Calculated properties

PBE0 predicts that TlAg$_7$Au$_8$F$_{32}$ (#97) has a formation energy of -1.22 eV atom⁻¹.